{"formula": "interstitial H at the coincidence interface of tetragonal MoSi2(110) with Ti(0001)", "case": "most stable site, one solute atom per 0.71 nm², matched at 4:9 surface cells, rotated by 0.1°, Ti strained by 2.8% and 2.5%", "xc": "r2SCAN", "remark": "an idealized interface, with no sites tried inside the Ti", "shortest H-Ti distance from the solute [Å]": 1.87, "Hirshfeld magnetic moment of the H solute [μB]": 0.00, "Voronoi volume of the H solute [Å³]": 10.3}
{"formula": "interstitial H at the metastable form of the coincidence interface of C54 TiSi2(001) with N-terminated TiN(111)", "case": "most stable site, one solute atom per 1.38 nm², matched at 7:19 surface cells, rotated by 4.2°, TiN strained by -3.1% and -3.6%, with a the shortest axis and c the longest", "xc": "r2SCAN", "remark": "an idealized interface, with no sites tried inside the TiN; the clean interface may be only metastable", "shortest H-Ti distance from the solute [Å]": 1.80, "shortest H-Si distance from the solute [Å]": 1.94, "Bader charge of the H solute [e]": -0.55, "Voronoi volume of the H solute [Å³]": 9.8}